Relaxed structures from a DFT study of these cases:
- an O vacancy with Mg in place of Hf beside it near the interface of monoclinic HfO2(001) on amorphous SiO2
- an O vacancy near the interface of monoclinic HfO2(001) on amorphous SiO2

They can include metastable forms and reference structures, such as a clean host or a free molecule. Learned potentials proposed many of the starting structures, and made any amorphous part.

A periodic cell (Hf49MgO177Si39, charge +2), relaxed in r2SCAN:
266
Lattice="11.4649 0 0 0.1224 11.5557 0 0 0 26.6217" pbc="T T T"
O 0.546 4.075 0.049
O 10.502 1.824 0.107
O 2.876 8.629 0.112
O 7.939 8.822 0.131
O 3.463 11.312 0.093
O 1.156 6.732 0.195
O 6.135 4.134 0.286
O 2.785 2.276 0.513
O 9.648 5.27 0.549
O 0.575 9.303 0.488
O 7.447 0.256 0.617
Hf 5.661 11.384 0.689
O 5.409 6.965 0.81
Hf 3.487 6.762 1.037
Hf 9.99 8.991 0.992
Hf 0.784 2.214 1.221
Hf 7.749 4.473 1.233
Hf 9.14 0.767 1.404
Hf 4.7 3.161 1.387
Hf 0.116 5.556 1.587
Hf 2.397 10.086 1.559
Hf 6.807 7.964 1.682
O 1.193 0.301 1.793
O 8.291 2.662 1.792
O 3.596 4.856 1.764
O 5.84 9.706 1.889
O 10.639 7.341 2.024
O 5.459 1.416 2.356
O 10.121 10.663 2.412
O 0.896 3.755 2.545
O 7.738 6.138 2.461
O 3.277 8.34 2.584
O 10.802 1.72 2.739
O 8.598 8.64 2.74
O 6.284 3.994 2.813
O 1.7 6.26 2.793
O 3.845 10.936 2.793
O 3.515 2.81 3.229
O 10.32 5.094 3.237
O 8.13 0.533 3.281
O 1.215 9.701 3.259
O 5.885 7.56 3.509
Hf 7.121 2.262 3.684
Hf 2.6 4.584 3.703
Hf 9.485 6.945 3.727
Hf 0.315 11.527 3.666
Hf 4.825 9.324 3.765
Hf 3.95 1.022 4.04
Hf 1.752 7.913 4.14
Hf 8.651 10.281 4.109
Hf 10.842 3.322 4.155
Hf 6.31 5.657 4.17
O 1.921 0.708 4.453
O 8.833 3.005 4.505
O 4.308 5.367 4.464
O 6.64 10.012 4.464
O 11.215 7.515 4.601
O 5.844 1.283 5.039
O 1.285 3.599 5.099
O 8.206 5.901 5.12
O 10.529 10.524 5.071
O 3.623 8.219 5.165
O 11.13 1.44 5.342
O 6.576 3.745 5.386
O 2.04 6.043 5.404
O 8.94 8.361 5.401
O 4.358 10.691 5.378
O 3.569 2.021 5.892
O 1.34 8.986 5.918
O 8.255 11.28 5.939
O 10.466 4.362 5.957
O 5.944 6.546 6.062
Hf 1.572 1.691 6.302
Hf 8.453 4.019 6.345
Hf 6.264 10.928 6.311
Hf 3.915 6.317 6.358
Hf 10.835 8.589 6.374
Hf 9.883 0.395 6.726
Hf 5.292 2.698 6.71
Hf 0.737 5.027 6.777
Hf 7.684 7.32 6.798
Hf 3.082 9.627 6.765
O 4.318 4.473 7.121
O 6.673 9.083 7.097
O 8.963 2.219 7.16
O 2.181 11.449 7.168
O 11.324 6.837 7.28
O 6.178 1.006 7.679
O 1.61 3.322 7.701
O 10.869 10.258 7.691
O 8.553 5.619 7.775
O 3.978 7.915 7.754
O 0.067 1.24 7.939
O 6.987 3.583 8.002
O 2.413 5.877 8.015
O 4.758 10.474 7.987
O 9.345 8.164 8.077
O 8.806 0.061 8.542
O 4.191 2.336 8.515
O 1.952 9.224 8.504
O 11.118 4.671 8.627
O 6.647 7.008 8.692
Hf 7.865 1.842 8.925
Hf 3.275 4.139 8.935
Hf 5.645 8.768 8.941
Hf 1.046 11.066 8.953
Hf 10.193 6.463 9.098
Hf 4.678 0.547 9.327
Hf 0.056 2.813 9.359
Hf 7.11 5.164 9.42
Hf 2.426 7.471 9.381
Hf 9.423 9.836 9.395
O 7.405 9.502 9.682
O 5.067 4.886 9.768
O 2.71 0.006 9.895
O 9.553 2.378 9.938
O 0.485 7.023 10.015
O 11.304 9.892 10.22
O 6.559 0.83 10.279
O 1.94 3.079 10.275
O 4.318 7.732 10.35
O 8.948 5.319 10.401
O 0.402 0.96 10.482
O 7.264 3.29 10.591
O 2.782 5.532 10.575
O 5.143 10.141 10.608
O 9.625 7.911 10.827
O 4.231 1.673 11.025
O 2.051 8.873 11.08
O 9.031 10.934 11.204
O 11.158 3.786 11.26
Hf 2.229 1.27 11.475
Hf 4.708 5.878 11.513
O 6.691 6.14 11.473
Hf 7.163 10.418 11.487
Hf 9.123 3.535 11.666
Hf 11.522 8.259 11.721
Hf 3.727 9.309 11.827
Hf 6.003 2.193 11.851
Hf 1.408 4.602 11.933
Mg 10.523 0.268 11.973
O 5.004 3.968 12.386
Hf 8.326 7.048 12.427
O 7.325 8.75 12.448
O 1.473 6.854 12.544
O 3.597 11.215 12.67
O 6.027 0.153 12.778
O 2.442 2.999 12.776
O 11.328 10.038 12.778
O 0.959 0.504 12.906
O 4.018 7.611 12.93
O 9.649 1.744 13.141
O 7.511 2.812 13.099
O 9.257 4.944 13.101
O 3.258 5.276 13.195
O 10.447 7.098 13.199
Si 3.838 3.507 13.502
Si 4.64 0.318 13.629
O 4.602 1.942 13.604
O 0.406 4.809 13.601
Si 2.727 6.779 13.557
Si 10.518 5.584 13.95
O 1.905 9.405 13.976
Si 0.955 10.842 13.997
Si 8.417 1.975 14.197
O 8.063 6.933 14.403
O 7.393 0.836 14.888
O 11.055 10.796 14.964
O 3.85 3.786 15.06
O 2.483 7.154 15.099
O 4.605 11.249 15.093
O 1.833 0.044 15.175
O 10.398 5.376 15.541
Si 1.978 8.656 15.459
O 9.327 8.864 15.639
O 8.515 2.691 15.705
Si 8.303 7.596 15.847
Si 3.247 11.093 16.017
O 0.497 8.658 16.071
Si 10.661 9.64 16.061
Si 7.224 1.765 16.272
O 3.014 9.514 16.345
O 5.903 2.707 16.366
O 6.884 8.03 16.44
Si 4.567 3.625 16.487
O 4.868 5.144 16.926
Si 10.223 5.733 17.114
O 8.922 6.689 17.06
O 3.36 0.349 17.366
O 3.443 2.982 17.443
O 10.482 10.36 17.469
O 7.253 0.874 17.616
O 0.084 6.531 17.59
O 4.623 7.727 17.592
Si 6.086 8.422 17.775
O 6.224 10.031 17.805
Si 4.216 6.198 17.97
O 2.619 6.046 18.063
O 10.054 4.547 18.233
Si 3.032 1.661 18.26
O 1.468 1.647 18.643
Si 7.059 11.162 18.614
Si 1.194 6.357 18.751
Si 10.119 10.587 19.028
O 6.622 7.851 19.215
O 8.505 10.658 19.167
O 4.913 5.835 19.379
O 10.725 0.382 19.494
O 3.961 1.646 19.563
O 1.327 7.71 19.605
Si 10.748 4.346 19.718
O 0.687 5.161 19.714
O 6.075 11.482 19.85
Si 0.413 1.449 19.862
O 10.746 9.371 19.898
O 11.081 2.821 20.083
Si 6.139 6.587 20.109
O 7.391 5.601 20.327
O 1.828 10.107 20.428
Si 0.728 8.906 20.479
Si 4.832 0.799 20.615
O 9.794 4.878 20.917
O 1.247 0.985 21.191
O 5.739 1.806 21.472
Si 8.323 5.058 21.532
O 3.852 11.509 21.492
O 5.518 6.943 21.58
Si 2.247 11.21 21.554
O 5.186 4.286 21.971
O 0.546 8.476 22.037
O 7.706 3.635 22.076
Si 6.2 3.07 22.328
Si 5.035 5.776 22.593
O 8.313 6.173 22.739
O 1.768 10.584 23.002
O 3.547 5.913 23.156
Si 0.784 9.322 23.392
O 6.042 2.533 23.867
O 5.994 5.811 23.902
Si 7.393 6.572 24.022
O 10.828 9.803 23.988
O 10.126 0.685 24.34
O 1.689 4.709 24.343
O 7.116 8.138 24.285
O 11.258 2.965 24.412
O 8.303 10.373 24.501
O 3.542 1.429 24.587
Si 3.199 5.189 24.565
O 1.373 8.382 24.576
O 10.685 5.473 24.765
Si 9.826 10.745 24.805
Si 4.811 2.448 24.882
O 4.106 3.896 24.949
Si 0.328 4.347 25.059
Si 11.1 1.595 25.202
Si 7.289 9.389 25.302
O 8.12 5.995 25.366
O 1.131 1.042 25.675
O 5.964 10.192 25.726
O 3.39 6.197 25.775
Si 9.673 6.183 25.794
Si 2.765 1.077 25.968
O 10.126 7.696 26.021
Si 1.389 8.215 26.172
O 5.231 1.833 26.355
O 9.955 10.754 26.439

A periodic cell (Hf49MgO177Si39, charge +2), relaxed in r2SCAN:
266
Lattice="11.4649 0 0 0.1224 11.5557 0 0 0 26.6217" pbc="T T T"
O 10.515 1.833 0.104
O 0.537 4.087 0.052
O 2.898 8.644 0.108
O 7.953 8.831 0.108
O 3.478 11.332 0.083
O 1.182 6.743 0.197
O 6.191 4.154 0.284
O 2.81 2.299 0.513
O 9.653 5.305 0.512
O 0.599 9.324 0.496
O 7.46 0.271 0.629
Hf 5.67 11.403 0.717
O 5.444 6.988 0.789
Hf 3.525 6.782 1.026
Hf 10.013 9.008 0.983
Hf 0.806 2.235 1.214
Hf 7.798 4.487 1.24
Hf 9.164 0.777 1.403
Hf 4.749 3.188 1.385
Hf 0.148 5.575 1.581
Hf 2.433 10.107 1.553
Hf 6.847 7.97 1.671
O 1.221 0.316 1.773
O 8.332 2.675 1.795
O 3.644 4.881 1.757
O 5.896 9.716 1.891
O 10.67 7.356 2.006
O 5.508 1.442 2.358
O 10.164 10.681 2.408
O 0.945 3.774 2.541
O 7.78 6.158 2.458
O 3.327 8.362 2.579
O 10.839 1.745 2.728
O 8.639 8.66 2.72
O 6.329 4.014 2.814
O 1.74 6.279 2.787
O 3.911 10.968 2.754
O 3.581 2.844 3.23
O 10.353 5.11 3.217
O 8.173 0.553 3.28
O 1.278 9.731 3.266
O 5.929 7.578 3.5
Hf 0.245 0 3.652
Hf 7.18 2.29 3.688
Hf 2.659 4.611 3.697
Hf 9.533 6.971 3.714
Hf 4.882 9.347 3.752
Hf 4.012 1.047 4.03
Hf 10.901 3.348 4.148
Hf 1.813 7.932 4.136
Hf 8.706 10.299 4.098
Hf 6.361 5.681 4.17
O 1.98 0.762 4.41
O 8.896 3.029 4.502
O 4.363 5.392 4.465
O 6.698 10.024 4.462
O 11.272 7.542 4.575
O 5.906 1.311 5.036
O 1.351 3.626 5.094
O 8.267 5.928 5.109
O 10.592 10.544 5.054
O 3.692 8.241 5.162
O 11.189 1.464 5.314
O 4.418 10.72 5.35
O 6.645 3.777 5.384
O 2.105 6.071 5.406
O 8.999 8.392 5.373
O 3.637 2.041 5.895
O 10.542 4.394 5.946
O 1.411 8.986 5.919
O 8.321 11.317 5.92
O 6.007 6.585 6.054
Hf 1.635 1.726 6.275
Hf 8.527 4.056 6.338
Hf 10.901 8.626 6.345
Hf 6.329 10.961 6.299
Hf 3.978 6.351 6.37
Hf 9.954 0.417 6.701
Hf 5.358 2.735 6.709
Hf 0.82 5.051 6.778
Hf 7.751 7.357 6.78
Hf 3.164 9.644 6.75
O 4.4 4.514 7.119
O 6.78 9.137 7.108
O 2.216 11.449 7.071
O 9.041 2.25 7.155
O 11.406 6.869 7.254
O 6.263 1.043 7.674
O 1.694 3.347 7.699
O 10.94 10.286 7.652
O 8.625 5.656 7.755
O 4.071 7.944 7.766
O 0.14 1.288 7.9
O 4.836 10.511 7.949
O 7.066 3.616 7.994
O 2.5 5.913 8.042
O 9.422 8.184 8.038
O 8.877 0.082 8.517
O 4.303 2.408 8.524
O 2.074 9.273 8.516
O 11.186 4.699 8.617
O 6.724 7.055 8.666
Hf 7.963 1.859 8.901
Hf 1.143 11.099 8.878
Hf 3.362 4.192 8.957
Hf 5.737 8.828 8.958
Hf 10.329 6.533 9.051
Hf 4.748 0.586 9.302
Hf 0.181 2.845 9.344
Hf 7.144 5.227 9.367
Hf 2.588 7.542 9.437
Hf 9.469 9.841 9.38
O 2.781 0.169 9.735
O 5.154 4.935 9.781
O 7.472 9.513 9.751
O 9.64 2.425 9.948
O 0.626 7.054 9.976
O 11.399 9.957 10.188
O 6.657 0.839 10.29
O 2.02 3.176 10.279
O 0.516 0.989 10.418
O 9.022 5.396 10.359
O 4.501 7.74 10.378
O 7.344 3.352 10.572
O 2.911 5.574 10.639
O 5.207 10.224 10.57
O 9.781 7.893 10.781
O 4.358 1.673 11.026
O 2.223 8.836 11.145
O 9.121 10.894 11.12
O 11.241 3.858 11.256
Hf 2.304 1.213 11.514
Hf 9.214 3.785 11.511
O 6.812 6.153 11.47
Hf 4.814 5.946 11.561
Hf 7.222 10.481 11.606
Mg 10.895 11.464 11.575
Hf 0.226 8.237 11.705
Hf 6.157 2.214 11.767
Hf 1.544 4.601 11.967
Hf 3.92 9.477 11.961
O 5.127 3.951 12.404
Hf 8.458 7.066 12.407
O 7.577 8.784 12.448
O 3.166 11.212 12.467
O 1.577 6.803 12.574
O 2.57 2.95 12.778
O 11.337 9.953 12.758
O 0.682 0.597 12.921
O 7.573 0.609 12.885
O 4.101 7.612 12.979
O 9.398 4.972 13.099
O 5.586 10.668 13.126
O 7.674 2.958 13.209
O 10.558 7.112 13.219
O 3.375 5.249 13.309
O 4.812 1.767 13.464
Si 3.98 3.415 13.475
O 0.508 4.772 13.64
Si 2.828 6.778 13.607
Si 10.647 5.603 13.969
Si 0.761 10.879 13.994
Si 5.017 0.279 14.138
Si 7.698 1.629 14.127
O 1.818 9.501 14.061
O 8.04 6.878 14.359
O 10.806 10.744 14.906
O 6.375 0.841 15.068
O 3.982 3.465 15.057
O 2.464 7.224 15.116
O 1.458 0.131 15.274
O 4.173 11.337 15.27
Si 1.793 8.667 15.469
O 8.299 1.947 15.623
O 10.477 5.425 15.565
O 9.082 8.881 15.696
Si 8.163 7.532 15.815
O 0.254 8.538 15.933
Si 10.478 9.595 16.023
Si 2.824 11.16 16.151
O 6.703 7.895 16.381
Si 6.902 1.664 16.488
Si 4.503 3.684 16.549
O 2.619 9.583 16.518
O 5.962 2.941 16.693
O 4.618 5.27 16.75
O 8.79 6.605 17.009
Si 10.155 5.753 17.122
O 2.993 0.406 17.496
O 3.402 3.044 17.52
O 10.402 10.291 17.464
O 4.464 7.79 17.614
O 11.364 6.641 17.733
Si 5.987 8.35 17.744
O 7.016 0.796 17.794
O 6.221 9.944 17.822
Si 4.044 6.25 17.912
O 2.457 6.085 18.034
O 10.01 4.513 18.191
Si 2.926 1.756 18.368
O 1.401 1.921 18.831
Si 1.075 6.378 18.809
Si 6.968 11.027 18.759
Si 10.088 10.572 19.023
O 6.545 7.742 19.152
O 8.469 10.641 19.232
O 4.807 5.76 19.252
O 10.708 0.388 19.418
O 3.98 1.623 19.565
Si 10.655 4.341 19.707
O 0.62 5.112 19.707
O 1.29 7.691 19.701
Si 0.293 1.501 19.936
O 10.724 9.389 19.924
Si 6.025 6.484 20.032
O 5.95 11.292 19.977
O 10.867 2.816 20.169
O 7.261 5.488 20.27
Si 0.694 8.921 20.529
O 1.79 10.126 20.48
Si 4.783 0.769 20.669
O 9.711 4.974 20.857
O 1.103 0.984 21.259
O 5.771 1.773 21.443
Si 8.245 5.072 21.488
O 5.402 6.874 21.487
O 3.63 0.034 21.567
Si 2.157 11.243 21.612
O 5.162 4.24 21.985
O 7.697 3.638 22.078
O 0.501 8.491 22.079
Si 6.201 3.041 22.323
Si 4.997 5.745 22.574
O 8.232 6.237 22.64
O 1.706 10.608 23.056
O 3.518 5.879 23.153
Si 0.744 9.328 23.434
O 6.056 2.494 23.855
O 5.976 5.857 23.861
Si 7.375 6.624 23.972
O 10.784 9.787 24.023
O 10.144 0.691 24.334
O 7.096 8.185 24.258
O 11.227 2.986 24.413
O 1.722 4.646 24.374
O 8.28 10.423 24.509
O 3.558 1.448 24.587
Si 3.216 5.174 24.582
O 1.369 8.387 24.591
O 10.73 5.514 24.746
Si 9.807 10.769 24.817
Si 4.837 2.447 24.889
O 4.166 3.91 24.959
Si 0.331 4.354 25.06
Si 11.106 1.611 25.2
O 8.156 6.039 25.275
Si 7.279 9.417 25.3
O 1.148 1.081 25.667
O 5.958 10.214 25.744
O 3.41 6.205 25.768
Si 9.692 6.218 25.757
Si 2.781 1.101 25.969
O 10.152 7.725 26.009
Si 1.405 8.228 26.186
O 5.258 1.845 26.362
O 9.953 10.779 26.447

A periodic cell (Hf49MgO177Si39, charge +2), relaxed in r2SCAN:
266
Lattice="11.4649 0 0 0.1224 11.5557 0 0 0 26.6217" pbc="T T T"
O 0.54 4.074 0.043
O 10.498 1.826 0.1
O 2.877 8.631 0.112
O 7.932 8.819 0.11
O 3.46 11.316 0.081
O 1.161 6.728 0.201
O 6.145 4.138 0.275
O 2.786 2.281 0.508
O 9.639 5.277 0.522
O 0.574 9.305 0.497
O 7.442 0.254 0.614
Hf 5.657 11.384 0.685
O 5.413 6.961 0.799
Hf 3.491 6.761 1.029
Hf 9.987 8.991 0.982
Hf 0.783 2.213 1.214
Hf 7.758 4.471 1.226
Hf 9.137 0.764 1.398
Hf 4.708 3.166 1.38
Hf 0.116 5.554 1.578
Hf 2.401 10.089 1.554
Hf 6.808 7.963 1.667
O 1.192 0.299 1.781
O 8.294 2.66 1.784
O 3.598 4.856 1.754
O 5.84 9.702 1.875
O 10.636 7.337 2.009
O 5.463 1.418 2.346
O 7.74 6.138 2.447
O 10.125 10.662 2.407
O 0.901 3.752 2.539
O 3.282 8.337 2.577
O 10.804 1.72 2.731
O 8.6 8.641 2.72
O 6.287 3.993 2.802
O 1.698 6.255 2.79
O 3.854 10.941 2.776
O 3.529 2.815 3.228
O 10.316 5.088 3.219
O 8.135 0.534 3.273
O 1.229 9.705 3.26
O 5.893 7.562 3.498
Hf 7.126 2.263 3.674
Hf 2.605 4.583 3.697
Hf 9.487 6.945 3.708
Hf 0.32 11.528 3.657
Hf 4.83 9.324 3.753
Hf 3.957 1.022 4.031
Hf 10.85 3.322 4.146
Hf 1.76 7.908 4.13
Hf 8.657 10.28 4.096
Hf 6.312 5.658 4.155
O 1.927 0.724 4.43
O 6.645 10.019 4.445
O 8.841 3.004 4.493
O 4.312 5.37 4.451
O 11.219 7.512 4.583
O 5.851 1.285 5.028
O 1.294 3.595 5.097
O 8.211 5.902 5.101
O 10.54 10.518 5.061
O 3.629 8.218 5.152
O 11.137 1.438 5.334
O 6.584 3.746 5.371
O 2.046 6.037 5.401
O 8.944 8.364 5.375
O 4.362 10.693 5.359
O 3.578 2.007 5.898
O 10.478 4.366 5.942
O 1.347 8.967 5.913
O 8.266 11.282 5.925
O 5.95 6.542 6.045
Hf 1.58 1.684 6.295
Hf 8.465 4.022 6.326
Hf 6.27 10.935 6.293
Hf 3.92 6.313 6.351
Hf 10.843 8.588 6.351
Hf 9.894 0.391 6.712
Hf 5.299 2.705 6.702
Hf 3.086 9.627 6.749
Hf 0.755 5.007 6.776
Hf 7.689 7.326 6.768
O 8.976 2.221 7.147
O 4.324 4.474 7.112
O 6.678 9.088 7.066
O 2.154 11.429 7.117
O 11.342 6.827 7.261
O 6.193 1.011 7.667
O 1.63 3.305 7.706
O 8.558 5.624 7.748
O 3.988 7.914 7.736
O 10.877 10.253 7.672
O 0.071 1.239 7.945
O 6.997 3.588 7.978
O 2.422 5.866 8.023
O 9.364 8.155 8.042
O 4.767 10.486 7.964
O 8.816 0.059 8.523
O 4.235 2.364 8.53
O 1.986 9.234 8.504
O 11.119 4.645 8.617
O 6.647 7.018 8.652
Hf 7.887 1.838 8.899
Hf 5.643 8.776 8.917
Hf 1.059 11.069 8.949
Hf 3.279 4.142 8.95
Hf 10.237 6.47 9.052
Hf 4.682 0.556 9.313
Hf 0.103 2.788 9.382
Hf 7.082 5.184 9.361
Hf 2.463 7.48 9.383
Hf 9.453 9.822 9.363
O 7.425 9.475 9.646
O 2.72 0.099 9.782
O 5.074 4.908 9.76
O 9.559 2.377 9.952
O 0.51 7.001 9.997
O 11.333 9.859 10.196
O 6.594 0.837 10.268
O 1.952 3.113 10.292
O 4.367 7.715 10.317
O 8.946 5.34 10.35
O 0.422 0.927 10.513
O 7.249 3.332 10.561
O 2.81 5.539 10.614
O 5.161 10.16 10.583
O 9.647 7.894 10.808
O 4.271 1.662 11.054
O 2.083 8.802 11.073
O 9.054 10.894 11.143
O 11.159 3.809 11.259
Hf 7.182 10.422 11.422
Hf 9.12 3.704 11.524
Hf 4.732 5.919 11.518
O 6.728 6.162 11.459
Hf 2.277 1.151 11.563
Hf 0.099 8.228 11.701
Hf 6.021 2.208 11.798
Hf 3.741 9.365 11.844
Mg 10.484 0.169 12.03
Hf 1.465 4.555 11.956
O 5.064 3.997 12.411
Hf 8.33 7.095 12.428
O 7.348 8.793 12.457
O 3.327 11.154 12.465
O 1.49 6.821 12.599
O 6.158 0.166 12.789
O 2.54 2.95 12.789
O 11.39 9.984 12.777
O 4.047 7.596 12.921
O 0.818 0.552 12.969
O 7.669 2.692 13.057
O 9.263 4.92 13.112
O 3.292 5.257 13.249
O 10.45 7.071 13.186
Si 3.9 3.522 13.53
O 9.502 1.041 13.556
O 0.409 4.75 13.604
Si 2.769 6.78 13.582
O 4.823 2.011 13.68
Si 10.54 5.564 13.936
O 1.914 9.382 14.026
Si 0.953 10.815 14.001
Si 5.44 0.602 14.164
Si 8.349 1.815 14.253
O 8.021 6.936 14.394
O 6.851 0.956 15.027
O 11.128 10.67 15.043
O 1.86 0.081 15.114
O 3.772 3.683 15.113
O 2.583 7.174 15.134
O 4.662 11.216 15.053
O 10.409 5.383 15.535
Si 2.049 8.667 15.506
O 9.426 8.709 15.71
O 8.428 2.458 15.779
Si 8.282 7.543 15.857
Si 3.272 11.164 15.946
Si 10.736 9.533 16.137
O 0.608 8.602 16.205
O 6.893 8.095 16.44
O 3.058 9.604 16.354
Si 7.054 1.881 16.477
O 5.851 2.924 16.571
Si 4.437 3.757 16.561
O 4.71 5.31 16.831
O 8.774 6.528 17.044
Si 10.152 5.687 17.107
O 3.42 0.536 17.219
O 10.466 10.265 17.529
O 3.378 3.138 17.597
O 4.587 7.839 17.591
O 11.387 6.578 17.654
O 7.121 0.939 17.756
Si 6.076 8.469 17.768
O 6.213 10.079 17.812
Si 4.119 6.327 17.945
O 2.522 6.19 18.03
O 10.046 4.462 18.19
Si 3.019 1.71 18.262
O 1.463 1.603 18.65
Si 7.011 11.16 18.71
Si 1.095 6.409 18.752
Si 10.096 10.582 19.064
O 6.599 7.87 19.198
O 8.481 10.693 19.193
O 4.85 5.887 19.316
O 10.702 0.393 19.478
O 3.965 1.58 19.542
O 1.233 7.736 19.634
Si 10.729 4.327 19.69
O 0.66 5.159 19.68
Si 0.398 1.439 19.869
O 10.683 9.408 20.009
O 6.034 11.394 19.962
O 11.084 2.82 20.09
Si 6.091 6.597 20.072
O 7.329 5.588 20.277
Si 0.677 8.924 20.537
O 1.792 10.111 20.47
Si 4.797 0.779 20.659
O 9.748 4.884 20.852
O 1.211 0.988 21.212
O 5.715 1.823 21.453
Si 8.283 5.069 21.481
O 5.474 6.948 21.542
O 3.807 11.53 21.548
Si 2.205 11.218 21.596
O 7.681 3.647 22.043
O 5.162 4.296 21.955
O 0.533 8.464 22.084
Si 6.178 3.084 22.316
Si 5.015 5.788 22.577
O 8.287 6.199 22.671
O 1.728 10.596 23.04
O 3.533 5.922 23.151
Si 0.76 9.321 23.43
O 6.035 2.538 23.85
O 5.994 5.834 23.868
Si 7.394 6.596 23.979
O 10.799 9.793 24.01
O 10.127 0.686 24.333
O 1.698 4.69 24.342
O 7.117 8.159 24.251
O 11.245 2.97 24.405
O 8.283 10.4 24.5
O 3.538 1.44 24.579
Si 3.2 5.193 24.564
O 1.366 8.378 24.594
O 10.703 5.488 24.75
Si 9.807 10.756 24.812
Si 4.81 2.455 24.877
O 4.12 3.908 24.94
Si 0.329 4.348 25.052
Si 11.096 1.601 25.197
O 8.136 6.01 25.305
Si 7.277 9.398 25.288
O 1.13 1.054 25.668
O 5.949 10.192 25.717
O 3.394 6.206 25.765
Si 9.677 6.193 25.769
Si 2.765 1.085 25.962
O 10.132 7.703 26.011
Si 1.386 8.212 26.188
O 5.233 1.837 26.346
O 9.945 10.763 26.443
